gaseous CrO2(OiPr)2, name: diisopropoxodioxochromium
functional: ωB97X-D3(BJ)
shortest Cr-O distance (center to ligand): 1.548 Å
longest Cr-O distance (center to ligand): 1.730 Å
smallest O-Cr-O angle: 108 degrees
largest O-Cr-O angle: 112 degrees